Relaxed structures from a DFT study of Sc on Al's site near the interface of amorphous Al2O3 on amorphous InGaZnO4

They can include metastable forms and reference structures, such as a clean host or a free molecule. Learned potentials proposed many of the starting structures, and made any amorphous part.

A periodic cell (Al51Ga20In20O158ScZn20), relaxed in r2SCAN:
270
Lattice="11 0 0 0 11 0 0 0 25.6374" pbc="T T T"
O 7.659 9.572 0.202
O 0.32 9.982 0.239
Ga 8.321 3.946 0.333
In 2.566 3.924 0.497
Zn 6.958 0.298 0.652
Zn 3.568 0.566 0.683
O 5.638 7.097 0.872
Ga 5.652 5.2 1.118
O 9.011 5.482 1.144
In 3.538 7.46 1.113
In 9.446 9.156 1.073
In 10.993 6.204 1.231
O 1.404 7.785 1.173
O 5.645 3.155 1.267
O 3.779 5.341 1.394
O 9.047 2.792 1.594
Zn 10.954 2.951 1.639
O 3.361 9.834 1.585
O 0.349 1.031 1.734
O 2.973 2.176 1.659
Zn 1.493 9.702 1.863
O 0.907 4.496 2.223
O 5.853 0.233 2.377
O 8.816 10.632 2.514
Ga 5.795 2.055 2.631
O 9.662 7.631 2.574
O 6.389 5.492 2.929
Zn 8.457 5.869 3.008
Ga 10.381 0.341 3.121
O 4.236 7.702 3.132
Ga 2.824 2.023 3.457
Zn 8.82 2.904 3.502
O 0.43 9.778 3.524
In 4.286 9.869 3.483
O 1.031 6.731 3.74
O 7.168 2.067 3.859
O 4.577 2.644 3.936
Zn 4.955 4.652 3.988
Ga 1.329 4.878 4.001
Ga 10.749 8.038 4.007
In 7.372 10.885 4.136
O 2.919 0.351 4.16
O 9.352 4.551 4.29
Zn 2.845 7.125 4.333
In 6.001 7.28 4.274
O 1.638 3.012 4.406
O 10.104 1.5 4.517
O 6.026 9.344 4.478
O 3.191 5.192 4.612
O 7.918 6.885 4.993
Zn 1.626 10.22 5.068
O 2.944 8.839 5.184
Ga 5.69 2.395 5.538
O 8.764 10.057 5.497
O 6.138 4.204 5.573
Zn 0.091 2.971 5.666
O 10.655 8.149 5.815
O 6.548 0.854 5.948
O 0.828 4.906 5.927
In 8.243 4.979 5.971
O 5.063 6.819 6.143
In 2.771 4.038 6.409
In 9.758 0.548 6.495
O 4.117 2.319 6.628
In 8.637 8.232 6.589
Zn 0.258 6.529 6.749
O 0.816 10.757 6.754
In 3.888 8.285 6.96
Zn 2.711 0.92 7.131
O 9.706 2.624 7.055
O 1.472 2.516 7.192
O 4.129 10.389 7.349
Zn 5.629 5.367 7.365
O 9.37 6.305 7.394
O 1.728 7.655 7.625
In 6.324 10.813 7.689
O 7.413 4.417 7.811
O 7.018 8.809 7.813
Ga 0.788 9.264 7.871
O 8.411 0.406 8.148
O 3.978 4.507 8.075
In 8.067 2.545 8.521
Ga 4.386 2.696 8.569
O 10.095 9.039 8.621
O 6.055 1.866 8.653
In 0.224 3.041 8.799
Zn 8.512 5.509 9.029
O 3.3 1.158 9.145
O 4.176 8.307 9.077
O 5.917 6.099 9.257
O 1.92 9.745 9.343
Ga 3.845 10.202 9.251
O 10.907 1.129 9.585
Zn 2.221 7.588 9.58
O 9.426 3.811 9.654
In 6.292 8.129 9.657
O 5.666 10.382 9.855
O 1.691 3.87 10.003
In 9.327 10.909 9.987
Zn 1.607 0.498 10.105
Ga 9.967 7.882 10.117
O 8.295 7.056 10.23
Ga 4.654 5.263 10.28
O 4.535 3.394 10.395
O 0.46 6.897 10.375
Zn 6.088 1.28 10.562
O 8.042 1.5 10.587
O 3.171 6.38 10.755
Ga 2.873 2.969 11.186
O 9.736 9.347 11.288
In 1.206 5.298 11.577
O 2.179 1.36 11.696
In 9.202 2.837 11.69
O 3.389 9.344 11.795
Zn 7.504 6.244 11.944
Ga 4.214 7.482 11.946
O 5.416 5.903 11.983
O 5.894 8.455 11.952
O 5.202 1.21 12.246
O 10.973 3.641 12.247
Zn 5.027 10.307 12.322
O 8.118 4.509 12.378
O 2.823 4.192 12.537
O 10.108 1.051 12.738
Ga 0.927 1.253 13.015
Ga 9.797 8.907 13.074
O 8.307 7.712 13.213
Ga 2.298 9.116 13.292
Zn 4.356 4.86 13.383
O 0.558 8.263 13.383
O 3.256 7.357 13.49
O 0.611 5.586 13.627
Ga 5.921 2.022 13.687
Ga 6.695 8.419 13.736
O 7.774 2.163 13.769
O 1.517 10.732 13.89
O 5.872 3.83 14.015
Al 0.078 3.968 14.027
Al 7.76 4.031 14.034
O 6.26 10.17 14.05
O 0.98 2.475 14.344
Al 0.678 6.971 14.609
O 9.5 9.922 14.556
In 9.324 1.06 14.749
O 9.456 3.794 14.813
O 7.473 5.553 15.016
O 3.106 9.223 15.11
O 5.74 7.589 15.197
O 4.122 5.679 15.313
Al 3.646 7.494 15.299
O 5.327 1.431 15.384
O 10.231 7.233 15.562
Al 1.921 10.425 15.618
Al 6.204 10.914 15.648
O 1.982 6.763 15.736
O 3.076 3.376 15.828
Al 5.824 5.651 15.779
Al 8.678 6.473 15.98
Al 9.839 8.963 16.008
Al 1.417 2.497 16.085
O 0.675 4.248 16.086
Al 2.459 5.03 16.064
O 7.856 0.283 16.194
O 2.244 0.962 16.322
O 8.203 8.218 16.325
Al 4.598 2.738 16.415
O 0.457 9.663 16.384
O 10.533 1.857 16.482
Al 9.849 3.585 16.636
O 5.746 4.08 16.761
O 5.547 9.74 16.79
Al 6.519 8.185 16.873
O 8.101 2.822 17.165
O 8.952 5.158 17.157
O 6.64 6.367 17.337
O 3.968 7.643 17.276
Al 7.306 4.333 17.558
Al 7.949 1.179 17.707
O 2.531 5.198 17.841
Al 4.196 9.282 17.823
O 2.741 10.141 17.763
O 4.278 1.927 17.939
O 1.545 2.578 18.056
Al 0.978 9.581 18.101
Al 2.624 1.031 18.157
Al 2.719 6.867 18.3
O 10.31 3.511 18.487
O 1.357 7.927 18.534
O 6.505 0.599 18.557
Al 10.878 1.793 18.628
Al 1.163 4.299 18.629
O 10.195 9.097 18.612
O 6.775 8.498 18.657
O 0.864 0.223 18.817
O 9.298 0.81 18.779
O 0.124 5.734 18.908
Al 7.216 6.777 19.082
Al 9.466 5.022 19.235
O 7.474 4.704 19.281
O 8.938 6.808 19.332
Al 10.687 7.428 19.272
Al 5.09 1.503 19.478
O 4.656 9.31 19.632
Al 6.427 10.083 19.554
Al 9.451 10.291 19.683
O 3.345 0.851 19.903
O 3.454 6.765 19.922
O 1.898 4.271 20.336
O 5.92 6.358 20.256
O 0.467 1.959 20.428
O 5.978 2.766 20.452
O 7.926 10.019 20.483
Al 0.969 0.238 20.701
Al 6.169 4.571 20.691
Al 4.837 7.751 20.668
O 5.618 0.275 20.805
O 2.019 9.752 20.799
O 9.787 4.703 20.97
Al 2.975 5.49 21.043
O 0.088 7.479 21.001
Al 3.74 10.414 20.974
O 10.407 10.472 21.098
Al 1.332 3.019 21.478
O 4.426 4.636 21.641
Al 1.61 8.212 21.75
Al 6.621 1.64 21.838
Al 0.124 5.762 21.795
O 6.45 8.239 21.785
O 3.702 8.415 21.934
O 7.203 5.036 22.124
O 1.891 6.365 22.123
Al 7.616 9.563 22.17
O 8.236 2.418 22.298
Al 8.831 4.31 22.433
O 1.043 0.52 22.5
O 2.744 2.519 22.477
O 0.547 4.038 22.647
O 3.87 0.025 22.716
Al 6.62 6.622 22.726
O 6.944 0.063 22.931
Al 4.199 3.419 22.936
Al 10.625 10.338 22.888
O 9.143 9.166 22.99
O 5.603 2.357 23.124
O 9.93 5.962 23.104
Al 2.491 0.939 23.297
O 0.77 8.908 23.265
Al 4.101 8.111 23.624
O 5.17 6.747 23.657
Al 9.454 7.529 23.719
Al 5.329 0.001 23.761
Al 8.757 1.845 23.927
O 7.767 7.155 23.937
O 10.052 0.633 24.179
O 9.332 3.644 24.208
Al 0.123 4.055 24.33
O 5.203 9.335 24.3
O 4.087 3.563 24.681
O 2.793 8.038 24.756
O 2.161 0.616 24.952
Al 1.054 8.452 25.034
Al 5.777 2.759 25.092
O 7.52 1.925 25.18
O 10.322 7.722 25.245
Sc 6.52 8.094 25.167
O 5.189 0.921 25.269
O 0.593 2.667 25.342
O 6.695 4.503 25.267
O 1.024 5.227 25.256
Al 0.464 0.822 25.514

A periodic cell (Al51Ga20In20O158ScZn20), relaxed in r2SCAN:
270
Lattice="11 0 0 0 11 0 0 0 25.6374" pbc="T T T"
O 0.276 9.956 0.244
Ga 8.178 3.809 0.284
O 7.774 10.045 0.283
In 2.676 4.014 0.473
Sc 5.849 9.669 0.512
Zn 3.463 0.587 0.653
O 5.681 7.713 0.85
Zn 8.184 0.801 0.957
Ga 5.826 5.837 0.988
In 9.409 9.051 1.023
O 6.035 3.066 1.103
In 0.002 6.134 1.135
In 3.483 7.529 1.121
O 1.341 7.765 1.143
O 9.182 5.087 1.245
O 3.999 5.47 1.246
O 8.991 2.482 1.526
O 3.411 9.803 1.546
O 3.129 2.241 1.616
Zn 10.926 2.948 1.605
O 0.404 1.011 1.763
Zn 1.503 9.703 1.804
O 1.014 4.443 2.136
O 5.701 0.036 2.265
Ga 5.818 1.879 2.438
O 9.667 7.511 2.522
O 8.925 10.576 2.599
O 6.472 5.671 2.794
Zn 8.515 5.785 2.994
Ga 10.511 0.292 3.201
O 4.289 7.696 3.154
Ga 2.89 1.994 3.409
Zn 8.84 2.768 3.527
O 0.494 9.687 3.497
In 4.295 9.843 3.556
O 7.214 1.825 3.663
O 1.145 6.684 3.663
O 4.687 2.562 3.799
Zn 5.088 4.595 3.787
Ga 1.419 4.834 3.921
Ga 10.812 7.928 3.933
O 2.881 0.31 4.097
O 9.352 4.433 4.248
O 1.689 2.966 4.347
In 6.067 7.286 4.331
In 7.51 10.82 4.299
Zn 2.937 7.06 4.375
O 3.302 5.109 4.476
O 6.085 9.353 4.528
O 10.144 1.441 4.577
O 7.972 6.856 5.033
Zn 1.635 10.13 5.067
O 3.007 8.805 5.196
O 6.258 4.135 5.375
Ga 5.722 2.358 5.465
Zn 0.119 2.923 5.636
O 10.713 8.05 5.727
O 8.869 10.067 5.694
O 0.896 4.877 5.828
O 6.693 0.919 6.007
In 8.286 4.929 5.956
O 5.062 6.763 6.137
In 2.825 3.98 6.295
O 4.145 2.26 6.523
Zn 0.34 6.48 6.72
In 8.759 8.184 6.677
In 9.861 0.518 6.778
O 0.915 10.704 6.765
In 3.957 8.27 6.988
Zn 2.737 0.886 7.098
O 9.71 2.638 7.071
O 1.492 2.512 7.154
O 4.211 10.37 7.345
Zn 5.643 5.386 7.415
O 9.456 6.195 7.369
O 1.813 7.603 7.61
In 6.418 10.805 7.735
O 7.385 4.427 7.783
O 7.032 8.761 7.804
Ga 0.868 9.206 7.886
O 3.99 4.457 7.962
O 8.442 0.398 8.374
In 8.047 2.558 8.539
Ga 4.379 2.694 8.522
O 10.154 8.866 8.469
O 6.037 1.873 8.639
In 0.239 3.072 8.768
Zn 8.525 5.518 9.011
O 3.31 1.156 9.088
O 4.213 8.295 9.098
Ga 3.883 10.192 9.246
O 10.929 1.056 9.329
O 5.918 6.083 9.303
O 1.964 9.727 9.348
O 9.439 3.839 9.647
Zn 2.256 7.542 9.589
In 6.324 8.133 9.681
O 5.682 10.394 9.872
Zn 1.615 0.523 10.02
O 1.653 3.906 10.021
Ga 9.985 7.915 10.078
O 8.315 7.066 10.213
In 9.38 0.191 10.398
O 4.5 3.399 10.371
Ga 4.702 5.259 10.388
O 0.478 6.923 10.394
Zn 6.011 1.329 10.559
O 7.936 1.711 10.646
O 3.194 6.364 10.786
Ga 2.842 3.003 11.189
O 9.742 9.349 11.266
O 2.134 1.38 11.633
In 1.181 5.326 11.629
In 9.152 3.012 11.714
O 3.398 9.337 11.813
Zn 7.509 6.349 11.986
Ga 4.22 7.489 11.982
O 5.909 8.444 11.98
O 5.423 5.9 12.052
O 5.178 1.209 12.261
O 10.973 3.632 12.304
O 10.087 0.977 12.416
Zn 5.021 10.304 12.36
O 8.121 4.632 12.457
O 2.801 4.191 12.572
Ga 0.873 1.217 12.943
Ga 9.797 8.941 13.08
O 8.3 7.78 13.233
Ga 2.279 9.105 13.296
O 0.528 8.27 13.407
Zn 4.336 4.855 13.452
O 3.235 7.338 13.498
O 0.502 5.613 13.633
Ga 5.952 2.001 13.687
O 7.82 2.177 13.729
Ga 6.684 8.442 13.807
O 1.5 10.738 13.86
O 5.878 3.805 14.01
Al 0.028 3.981 14.108
Al 7.723 4.083 14.084
O 6.255 10.201 14.07
O 0.725 2.334 14.362
Al 0.608 6.981 14.646
O 9.501 9.995 14.554
In 9.319 1.109 14.801
O 9.385 3.784 14.882
O 7.439 5.603 15.051
O 3.091 9.233 15.077
O 5.711 7.614 15.236
O 4.113 5.691 15.336
Al 3.619 7.508 15.319
O 5.332 1.452 15.379
O 10.172 7.26 15.615
Al 1.923 10.437 15.622
O 1.951 6.764 15.718
Al 6.186 10.929 15.686
O 3.048 3.381 15.771
Al 5.807 5.718 15.85
O 0.663 4.246 15.975
Al 9.8 9.011 16.04
Al 1.368 2.501 16.074
Al 2.435 5.037 16.058
Al 8.61 6.512 16.08
O 7.833 0.319 16.23
O 2.228 0.996 16.28
O 8.154 8.285 16.342
Al 4.58 2.761 16.396
O 0.439 9.682 16.358
O 10.482 1.869 16.55
Al 9.75 3.562 16.707
O 5.72 4.115 16.779
O 5.512 9.756 16.8
Al 6.495 8.235 16.964
O 8.902 5.148 17.206
O 8.035 2.807 17.284
O 3.935 7.659 17.284
O 6.648 6.401 17.378
Al 7.244 4.329 17.658
O 2.709 10.159 17.667
Al 7.885 1.135 17.808
O 2.485 5.205 17.828
O 4.289 1.93 17.911
Al 4.168 9.31 17.853
O 1.524 2.603 18.023
Al 2.611 1.055 18.124
Al 0.958 9.592 18.077
Al 2.709 6.867 18.334
O 10.301 3.53 18.511
O 1.355 7.949 18.546
Al 10.85 1.786 18.629
O 10.177 9.11 18.58
O 6.487 0.514 18.681
Al 1.157 4.298 18.68
O 6.709 8.493 18.737
O 0.877 0.236 18.787
O 9.287 0.793 18.814
O 0.121 5.749 18.939
Al 9.446 5.063 19.237
Al 7.183 6.794 19.185
O 8.93 6.846 19.32
Al 10.687 7.455 19.294
O 7.449 4.759 19.362
Al 5.11 1.509 19.467
O 4.499 9.336 19.627
Al 9.412 10.263 19.719
O 3.306 0.905 19.867
O 3.434 6.718 19.945
Al 6.371 9.918 19.904
O 1.916 4.226 20.349
O 0.455 1.951 20.409
O 5.927 6.395 20.388
O 5.975 2.801 20.474
O 7.986 9.983 20.63
Al 0.981 0.229 20.671
Al 6.144 4.63 20.84
Al 4.777 7.761 20.759
O 2.047 9.762 20.831
O 5.538 0.348 20.871
Al 3.724 10.484 20.911
O 9.731 4.761 20.975
O 0.086 7.506 21.028
Al 2.949 5.469 21.096
O 10.467 10.421 21.059
Al 1.304 2.996 21.485
O 6.064 8.805 21.473
O 4.393 4.586 21.688
Al 6.641 1.595 21.786
Al 0.053 5.798 21.823
Al 1.669 8.184 21.795
O 3.571 8.194 22.058
O 8.261 2.392 22.191
O 1.801 6.275 22.155
Al 8.832 4.275 22.426
O 7.129 4.873 22.391
Al 7.537 9.344 22.353
O 0.983 0.557 22.493
O 2.7 2.504 22.53
O 0.447 3.987 22.627
O 3.791 10.962 22.683
Al 10.637 10.313 22.843
Al 4.194 3.343 22.931
O 7.011 0.059 22.95
O 9.214 9.235 23.045
O 5.551 2.189 23.123
O 9.842 5.966 23.149
Al 2.448 0.891 23.28
O 0.812 8.924 23.277
O 7.566 7.526 23.489
Al 5.328 10.957 23.578
Al 6.614 6.066 23.674
Al 9.309 7.561 23.666
Al 4.188 7.997 23.708
Al 8.758 1.811 23.781
O 4.965 6.465 23.804
O 10.032 0.65 24.217
O 9.322 3.613 24.181
O 5.251 9.323 24.25
Al 0.112 4.005 24.321
O 4.16 3.43 24.705
O 2.812 8.091 24.807
O 2.11 0.583 24.941
O 7.518 2.089 25.023
Al 1.041 8.448 24.997
Al 5.678 2.417 25.059
O 5.147 0.69 25.239
O 1.087 5.19 25.191
O 10.226 7.669 25.224
O 6.911 5.137 25.26
O 0.564 2.645 25.369
Al 0.427 0.808 25.498

A periodic cell (Al51Ga20In20O158ScZn20), relaxed in r2SCAN:
270
Lattice="11 0 0 0 11 0 0 0 25.6374" pbc="T T T"
O 0.228 9.904 0.232
Ga 8.296 3.722 0.28
O 7.524 9.464 0.315
In 2.511 3.845 0.457
Zn 6.856 0.228 0.581
Zn 3.549 0.495 0.604
O 5.5 7.067 0.671
Ga 5.584 5.238 1.132
O 8.899 5.307 1.101
In 3.435 7.388 1.108
In 9.354 9.061 1.073
O 5.783 3.237 1.211
In 10.89 6.114 1.178
O 1.308 7.734 1.177
O 3.714 5.259 1.374
O 3.328 9.745 1.484
O 3.069 2.141 1.609
O 9.046 2.634 1.609
O 0.387 0.938 1.749
Zn 10.94 2.857 1.679
Zn 1.448 9.681 1.83
O 0.85 4.449 2.204
O 5.759 0.26 2.289
O 9.621 7.503 2.548
O 8.804 10.55 2.531
Ga 5.752 2.073 2.571
O 6.335 5.528 2.896
Zn 8.4 5.78 2.962
Ga 10.366 0.271 3.118
O 4.226 7.659 3.094
Ga 2.81 1.986 3.407
In 4.26 9.836 3.393
Zn 8.803 2.845 3.505
O 0.407 9.703 3.509
O 1.044 6.691 3.731
O 7.121 2.032 3.809
O 4.554 2.639 3.893
Zn 4.948 4.648 4.008
Ga 1.318 4.845 3.973
Ga 10.73 7.961 3.967
O 2.873 0.294 4.052
In 7.36 10.876 4.119
O 9.297 4.515 4.264
Zn 2.846 7.1 4.335
In 5.985 7.289 4.285
O 1.621 2.97 4.361
O 5.999 9.353 4.401
O 10.09 1.454 4.501
O 3.175 5.162 4.592
O 7.881 6.867 5.011
Zn 1.614 10.175 5.042
O 2.958 8.822 5.156
Ga 5.669 2.37 5.506
O 6.138 4.174 5.547
O 8.732 10.04 5.504
Zn 0.088 2.935 5.657
O 10.628 8.101 5.771
O 6.544 0.841 5.928
O 0.81 4.873 5.897
In 8.236 4.964 5.969
O 5.032 6.804 6.134
In 2.756 4.01 6.386
In 9.748 0.525 6.487
O 4.099 2.287 6.596
In 8.636 8.209 6.586
Zn 0.26 6.51 6.727
O 0.814 10.732 6.729
O 9.69 2.608 7.033
In 3.869 8.284 6.954
Zn 2.69 0.908 7.146
O 1.453 2.5 7.185
O 4.112 10.388 7.338
Zn 5.615 5.371 7.378
O 9.377 6.28 7.391
O 1.719 7.659 7.615
In 6.324 10.799 7.669
O 7.392 4.422 7.806
O 7.005 8.788 7.797
Ga 0.792 9.271 7.888
O 3.967 4.487 8.023
O 8.403 0.396 8.14
In 8.06 2.54 8.502
Ga 4.388 2.701 8.549
O 6.051 1.859 8.63
O 10.093 9.033 8.615
In 0.224 3.036 8.813
Zn 8.509 5.504 9.028
O 4.168 8.312 9.067
O 3.301 1.165 9.153
Ga 3.846 10.208 9.243
O 5.905 6.1 9.27
O 1.921 9.754 9.351
O 10.924 1.108 9.563
O 9.407 3.793 9.638
Zn 2.238 7.59 9.577
In 6.287 8.133 9.659
O 5.675 10.375 9.819
O 1.705 3.874 9.995
In 9.334 10.902 9.969
Ga 9.977 7.885 10.124
Zn 1.613 0.496 10.152
O 8.304 7.061 10.225
O 4.551 3.407 10.373
Ga 4.689 5.272 10.355
O 0.479 6.91 10.376
Zn 6.091 1.257 10.535
O 8.045 1.481 10.584
O 3.193 6.404 10.772
Ga 2.894 2.977 11.175
O 9.771 9.361 11.288
In 1.252 5.327 11.575
O 2.174 1.39 11.724
In 9.167 2.832 11.702
O 3.39 9.372 11.82
O 5.436 5.927 12.021
Zn 7.526 6.277 11.967
Ga 4.225 7.51 11.975
O 5.9 8.48 11.957
O 5.219 1.224 12.222
O 10.935 3.712 12.173
O 8.133 4.538 12.394
Zn 5.022 10.327 12.369
O 2.869 4.219 12.509
O 10.143 1.117 12.79
Ga 0.964 1.285 13.089
Ga 9.819 8.927 13.08
O 8.319 7.751 13.199
Ga 2.305 9.145 13.326
Zn 4.356 4.894 13.446
O 0.575 8.272 13.399
O 3.272 7.369 13.514
Ga 5.953 2.042 13.653
O 0.665 5.58 13.662
O 7.808 2.203 13.759
Ga 6.714 8.45 13.755
Al 0.014 3.994 13.921
O 1.534 10.764 13.944
O 5.883 3.84 14.013
O 6.28 10.208 14.043
Al 7.759 4.077 14.055
O 0.996 2.601 14.348
Al 0.698 6.979 14.633
O 9.518 9.946 14.558
In 9.321 1.075 14.789
O 9.478 3.847 14.839
O 7.488 5.608 15.018
O 3.147 9.259 15.097
O 5.774 7.643 15.222
O 5.343 1.468 15.338
O 4.17 5.733 15.349
Al 3.682 7.541 15.329
O 10.237 7.24 15.562
Al 6.202 10.949 15.648
Al 1.989 10.456 15.688
O 3.106 3.443 15.811
Al 5.869 5.747 15.843
O 2.008 6.802 15.759
Al 8.674 6.508 16.032
Al 9.872 8.978 16.003
Al 1.435 2.567 16.095
Al 2.512 5.088 16.11
O 7.845 0.321 16.211
O 2.273 1.045 16.288
O 0.721 4.291 16.33
O 8.24 8.271 16.345
Al 4.651 2.807 16.358
O 0.48 9.681 16.391
O 10.553 1.889 16.475
Al 9.857 3.602 16.672
O 5.794 4.146 16.765
O 5.556 9.782 16.786
Al 6.566 8.266 16.931
O 8.096 2.806 17.247
O 8.947 5.166 17.178
O 4.002 7.7 17.299
O 6.702 6.444 17.369
Al 7.327 4.336 17.623
O 2.752 10.203 17.656
Al 7.931 1.141 17.779
O 4.372 1.965 17.861
O 2.612 5.236 17.883
Al 4.218 9.353 17.854
Al 2.688 1.106 18.12
O 1.574 2.589 18.087
Al 0.997 9.616 18.105
Al 2.789 6.905 18.348
O 10.315 3.522 18.506
Al 1.116 4.352 18.467
Al 10.893 1.794 18.624
O 1.46 8.006 18.611
O 6.529 0.516 18.669
O 6.825 8.558 18.693
O 10.251 9.086 18.653
O 0.913 0.239 18.841
O 9.344 0.768 18.768
O 0.115 5.807 18.752
Al 9.5 5.091 19.22
Al 7.261 6.856 19.177
O 7.545 4.79 19.321
Al 10.792 7.442 19.322
Al 5.194 1.542 19.406
O 9.003 6.885 19.442
O 4.542 9.391 19.64
Al 9.431 10.258 19.717
O 3.451 0.992 19.826
Al 6.428 9.936 19.848
O 3.488 6.705 19.959
O 6.118 2.825 20.334
O 1.734 4.332 20.343
O 5.954 6.398 20.311
O 0.38 1.929 20.44
O 7.99 10.216 20.646
Al 0.908 0.248 20.727
Al 6.236 4.647 20.718
Al 4.814 7.774 20.777
O 2.141 9.944 20.842
O 5.628 0.388 20.939
O 9.889 4.76 20.925
Al 3.834 10.636 20.923
Al 3.03 5.354 20.965
O 0.502 7.306 21.03
O 10.492 10.243 21.093
O 6.214 8.747 21.319
Al 1.23 3.016 21.451
O 4.466 4.472 21.54
Al 6.787 1.766 21.673
Al 1.683 8.486 21.74
Al 0.243 5.675 21.865
O 3.47 8.133 22.036
O 8.389 2.514 22.161
O 7.226 4.856 22.247
Al 7.39 9.659 22.343
O 2.639 2.462 22.435
Al 8.967 4.266 22.377
O 0.9 0.518 22.538
O 2.217 5.891 22.473
O 3.827 0.041 22.715
O 0.39 3.923 22.675
Al 4.134 3.29 22.832
O 7.316 0.46 22.928
Al 10.512 10.261 22.908
O 5.581 2.251 23.017
O 8.995 9.084 23.046
O 9.925 5.977 23.056
Al 2.394 0.863 23.285
O 0.75 8.913 23.275
Al 3.397 6.957 23.369
Al 5.44 0.285 23.496
O 5.039 6.474 23.594
Al 6.561 5.662 23.668
Al 9.276 7.44 23.739
O 5.973 9.61 23.66
Al 8.572 1.637 23.755
O 7.629 6.982 24.121
O 9.95 0.553 24.201
O 9.283 3.612 24.231
Al 0.048 3.921 24.373
O 4.054 3.485 24.594
O 2.673 7.752 24.733
O 2.094 0.53 24.946
Sc 6.319 8.221 24.963
Al 0.965 8.37 25.031
Al 5.71 2.73 25.055
O 6.598 4.519 25.05
O 5.174 0.899 25.183
O 7.472 1.999 25.159
O 0.966 5.135 25.234
O 10.235 7.641 25.229
O 0.577 2.574 25.378
Al 0.387 0.735 25.501
